First-principles data

Pd1 Pt1 S4 in No. 12 / PBEsol+DMFT / long-time d-shell moment in the paramagnet (maximum over sites): 0.000 μ_B / highest instantaneous on-site magnetic moment of the d electrons: 1.010 μ_B
Co3 Ni5 in No. 10 / PBEsol+DMFT / long-time d-shell moment in the paramagnet (maximum over sites): 1.089 μ_B / highest instantaneous on-site magnetic moment of the d electrons: 1.690 μ_B / QP mass enhancement: 2.478
Ge1 Ni1 V1 in No. 186 / PBEsol+DMFT / long-time d-shell moment in the paramagnet (maximum over sites): 0.796 μ_B / highest instantaneous on-site magnetic moment of the d electrons: 2.043 μ_B
Ni6 Sb1 in No. 123, neutral Ni monovacancy (site 2 of 3), 28-atom cell / PBEsol+DMFT / long-time d-shell moment in the paramagnet (maximum over sites): 0.342 μ_B / highest instantaneous on-site magnetic moment of the d electrons: 1.035 μ_B
As1 Ni1 Zn1 in No. 216, Mg atom occupying a Zn lattice site, 1 in 8 / PBEsol+DMFT / long-time d-shell moment in the paramagnet (maximum over sites): 0.052 μ_B / highest instantaneous on-site magnetic moment of the d electrons: 0.946 μ_B
Heusler FeCo₂Ge, Cr atom occupying a Co lattice site, 1 in 16 / PBEsol+DMFT / long-time d-shell moment in the paramagnet (maximum over sites): 2.582 μ_B / highest instantaneous on-site magnetic moment of the d electrons: 2.767 μ_B
Co4 Pd3 Pt1 in No. 8 / PBEsol+DMFT / long-time d-shell moment in the paramagnet (maximum over sites): 1.565 μ_B / highest instantaneous on-site magnetic moment of the d electrons: 1.877 μ_B / QP mass enhancement: 3.956
S3 Se7 Sn4 V1 in No. 156, In atom occupying a Sn lattice site (site 2 of 4), 1 in 12 / PBEsol+DMFT / long-time d-shell moment in the paramagnet (maximum over sites): 1.830 μ_B / highest instantaneous on-site magnetic moment of the d electrons: 2.328 μ_B